First-principles data

When ZrSSe [P21/m] (+1.5% biaxial strain in the (100) plane) is calculated with LDA, the strain energy Es is 4.434 meV atom⁻¹ and the average in-plane stress (σxx + σyy)/2 (tensile > 0) is 2.122 GPa. We ran PBEsol on AcLaTl2Se2S2 [P2/m] (+1.5% shear strain between [010] and [100]) and found that its strain energy Es is 0.522 meV atom⁻¹ and its shear stress τ is 0.365 GPa. We ran r2SCAN on orthorhombic Cs₂AuAs [Cmcm] (-1.5% (001) biaxial strain) and found that its strain energy Es is 1.993 meV atom⁻¹ and its average in-plane stress (σxx + σyy)/2 (tensile > 0) is -0.590 GPa. We ran MACE-MPA-0 (machine-learned potential) on MgCdZnS3 [P3m1] (-3.6% biaxial strain in the (0001) plane) and found that its strain energy Es is 20.75 meV atom⁻¹ and its average in-plane stress (σxx + σyy)/2 (tensile > 0) is -4.150 GPa. We ran SevenNet-l3i5 (machine-learned potential) on orthorhombic Y₂GeO₅ [Cmc2₁] (-1% (001) biaxial strain) and found that its strain energy Es is 1.899 meV atom⁻¹ and its average in-plane stress (σxx + σyy)/2 (tensile > 0) is -2.201 GPa. We ran optB88-vdW on trigonal CaZn₂P₂ [P-3m1] (uniaxial strain ∥ [11-20]: +4.5%) and found that its strain energy Es is 14.57 meV atom⁻¹ and its σ_uniaxial (tensile > 0) is 5.034 GPa. When Mg2Si [Fm-3m] (-1% biaxial strain in the (111) plane) is calculated with AM05, the strain energy Es is 1.907 meV atom⁻¹ and the average in-plane stress (σxx + σyy)/2 (tensile > 0) is -1.376 GPa. When orthorhombic AlB₂N₃ [Imm2] (ε = -1.5% along [010], all other strain components zero) is calculated with optPBE-vdW, the strain energy Es is 3.613 meV atom⁻¹ and the σ_uniaxial (tensile > 0) is -10.22 GPa. When SnGe7Si4 [P1] (-0.8% biaxial strain in the (001) plane) is calculated with r2SCAN, the strain energy Es is 1.722 meV atom⁻¹ and the average in-plane stress (σxx + σyy)/2 (tensile > 0) is -1.540 GPa. When triclinic InPS₃Se [P1] (uniaxial strain ∥ [001]: +3%) is calculated with PBEsol, the strain energy Es is 2.033 meV atom⁻¹ and the σ_uniaxial (tensile > 0) is 0.867 GPa. We ran r2SCAN on Sr2ScO3Cl [P4/nmm] (-3% uniaxial strain along [110]) and found that its strain energy Es is 8.206 meV atom⁻¹ and its σ_uniaxial (tensile > 0) is -5.262 GPa. We ran rigid-ion Morse (force field) on tetragonal ordered Mg₀.₈Zn₀.₂O [I4/m] (+1.5% (100) biaxial strain) and found that its strain energy Es is 4.187 meV atom⁻¹ and its average in-plane stress (σxx + σyy)/2 (tensile > 0) is 4.581 GPa. When post-perovskite CaSnO₃ (uniaxial strain ∥ [100]: -1%) is calculated with PET-OMat-S+D3(BJ) (machine-learned potential), the strain energy Es is 1.226 meV atom⁻¹ and the σ_uniaxial (tensile > 0) is -3.215 GPa. When trigonal CaSn₂ [P-3m1] (ε = +4.5% along [11-20], all other strain components zero) is calculated with LAK (remark: doubtful), the strain energy Es is 10.20 meV atom⁻¹. We ran r2SCAN on hexagonal BaNiO₃ [P6₃mc] (uniaxial strain ∥ [11-20]: -1.5%) (remark: doubtful) and found that its strain energy Es is 1.402 meV atom⁻¹ and its σ_uniaxial (tensile > 0) is -2.300 GPa. We ran Stillinger-Weber (force field) on rhombohedral ordered ZnS₀.₅Te₀.₅ [R3m] (+3% (10-10) biaxial strain) and found that its strain energy Es is 17.86 meV atom⁻¹ and its average in-plane stress (σxx + σyy)/2 (tensile > 0) is 3.714 GPa.